formula & space group & system & method & remark & result \\
\hline
zinc-blende SiGe & F-43m & interstitial Cr, an ordered alloy, in its lowest form at each charge & DD-r²SCAN & not checked against measurements & triply degenerate eigenvalue of the elastic dipole tensor (q = +1, EF = Ev, > 0 for dilatation of the crystal) 6.0 eV \\
body-centered cubic Mo & - & rhenium substitutional & PBEsol & this method missed its lab check & one third of the trace of the isotropic elastic dipole tensor, Tr(P)/3 (positive if the defect expands the lattice) -1.4 eV \\
zinc blende SiC & - & substitutional chlorine on the carbon site, lowest-energy structure taken separately for each charge & DD-r²SCAN & not checked against measurements & triply degenerate eigenvalue of the elastic dipole tensor (q = +3, EF = Ev, > 0 for dilatation of the crystal) 15.2 eV \\
cubic diamond (C) & - & magnesium substitutional, lowest-energy structure taken separately for each charge & HSE06 & - & triply degenerate eigenvalue of the elastic dipole tensor (q = -2, EF = Ev, > 0 for dilatation of the crystal) 32.8 eV \\
diamond-cubic Ge & Fd-3m & As on Ge's site next to P on Ge's site, in its lowest form at each charge & HSE06 & the pair may not be bound & triply degenerate eigenvalue of the elastic dipole tensor (q = +2, EF = Ev, > 0 for dilatation of the crystal) 0.2 eV \\
fcc Ir & Fm-3m & magnesium substitutional & PBEsol & this method missed its lab check & one third of the trace of the isotropic elastic dipole tensor, Tr(P)/3 (positive if the defect expands the lattice) 1.7 eV \\
B2 RuAl & Pm-3m & P on Al's site & PBEsol & not checked against measurements & one third of the trace of the isotropic elastic dipole tensor, Tr(P)/3 (positive if the defect expands the lattice) -4.2 eV \\
diamond cubic Si & Fd-3m & interstitial gallium, at the lowest point of the migration energy curve & r2SCAN & this method missed its lab check & triply degenerate eigenvalue of the elastic dipole tensor (q = +1, EF = Ev, > 0 for dilatation of the crystal) 8.5 eV \\